Simulation summary

## YTaIr2Sb2 in I-42d
r2SCAN results
magnetic moment per atom: 0.00 μB per atom

## (0001) L11 PtCu surface in R-3m
r2SCAN results
surface energy σ: 1.71 J/m2

## Ta7Mo2Ga3 in P42/mmc
r2SCAN, intrinsic part, bands filled at 300 K results
spin-Hall conductivity (SHC) at the r²SCAN level: -900 ħ/e S/cm
collinear spin Hall conductivity from r2SCAN with spins parallel to the spin current: 230 ħ/e S/cm

## orthorhombic germanium monoselenide
HSE06 results
theoretical band-gap energy: 1.38 eV
measured: band gap 1.16 eV (orthorhombic)

## CoAsS in Pbca
r2SCAN results
magnetic moment per atom: 0.00 μB per atom

## Mn2Cu4Ga9 in P-3m1
r2SCAN results
E_f: -0.10 eV atom⁻¹

## In4S3 in Pnnm, temperature: 600, bands: hse06, carriers: electrons, doping: 19
AMSET without the carriers' screening of phonons (r2SCAN's bands fitted to HSE06's, with spin-orbit coupling) results
n-type Seebeck coefficient S (10¹⁹ cm⁻³, 600 K, AMSET): -235 uV/K
maximum n-type power factor at 600 K (AMSET): 10.1 μW/(cm K²)
AMSET power factor at 600 K and optimal electron doping along the most favourable axis: 10.8 μW/(cm K²)
best-to-worst-axis S²σ ratio at 600 K from AMSET, at the electron concentration that maximizes the best-axis S²σ: 1.2
zT_max (n-type, 600 K, assumed κ_lat): 0.29

## Au5Sn6 in C2/m
r2SCAN results
E_f: -0.05 eV atom⁻¹

## (100) titanium(IV) pyrophosphate surface in Fdd2
r2SCAN+rVV10 results
surface energy σ: 0.84 J/m2

## K2Ba6Pt3 in P-3m1
r2SCAN+rVV10 results
average volume per atom: 49.4 Å3/atom

## Zr2Nb2Zn in I4/mmm
PBEsol results
calculated density: 7.75 g/cm3
E_hull (compound itself excluded from the hull): 5 meV/atom
density of states at the Fermi level: 1.08 per eV per atom

## KCaICl4 in Imma
HSEsol results
theoretical band-gap energy: 3.56 eV

## Ti3Ta3N7 in R3
r2SCAN results
magnetic moment per atom: 0.00 μB per atom

## Ag2NOF7 in P21
r2SCAN+rVV10 results
magnetic moment per atom: 0.00 μB per atom

## Li2PdSn in F-43m
r2SCAN+rVV10 results
bandwidth of hyperbolic dispersion: 0.00 eV
chroma: 44
CIE 1976 lightness (L*): 92
color coordinate a*: -8
CIE 1976 colour parameter b*: 44
lowest plasma energy ħω_p over all polarisations: 7.39 eV

## bismuth orthoborate in Cc
HSE06 results
E_f: -1.86 eV atom⁻¹

## (210) LiSrSb surface in Pnma
r2SCAN+rVV10 results
E_vac − E_VBM: 4.02 eV

## Li4MgTe3 in R-3m
G0W0 with spin-orbit coupling results
theoretical band-gap energy: 3.46 eV

## V4C2P in Cmcm, spin-orbit: if heavy
r2SCAN with the coupling to phonons results
Sommerfeld coefficient γ (r2SCAN, SOC-corrected where applicable): 16.12 mJ/(mol K²)

## tetragonal lithium metaborate, temperature: 300
Boltzmann equation in PET-MAD, on a structure that the potential relaxed and DFT didn't results
coherence (tunnelling) conductivity normalised to total κ_L at 300 K (BTE, MLIP force constants): 2.00 %
MLIP-BTE ratio of four-phonon to total scattering for heat-conducting modes at T = 300 K: 3.0 %
phonon mean free path at 50% cumulative lattice thermal conductivity at 300 K (BTE, machine-learning potential): 62.1 nm
300 K lattice thermal conductivity (LTC) along a from the Peierls–Boltzmann equation using a machine-learned potential: 32.84 W/(m·K)
lattice thermal conductivity κ_b at 300 K from BTE calculations with an ML potential: 32.84 W/(m·K)
lattice thermal conductivity along the c axis at 300 K (BTE, MLIP): 30.92 W/(m·K)

## In2HfO5 in Pnma
Boltzmann equation in the hybrid HSE06 results
off-diagonal share of the lattice thermal conductivity at 300 K in an HSE06 BTE calculation: 27.73 %
HSE06 Boltzmann-transport lattice thermal conductivity anisotropy (highest/lowest direction) at 300 K: 1.41
smallest eigenvalue of the HSE06 κ_l tensor at 300 K: 2.10 W/(m·K)
HSE06 mean relative line width of the phonon modes at 300 K from the Peierls-Boltzmann equation: 6.06 %
orientationally averaged κ_ph at T = 300 K from the BTE with HSE06 force constants: 2.55 W/(m·K)

## Be3P2 in P-421m
HSE06 results
theoretical direct band gap: 0.41 eV

## GeSi2As in R-3m
r2SCAN+D4 results
bulk elastic modulus: 44 GPa

## Sc4NbN5 in I4/m
r2SCAN results
calculated density: 5.11 g/cm3
E_hull (compound itself excluded from the hull): 36 meV/atom
density of states at the Fermi level: 0.25 per eV per atom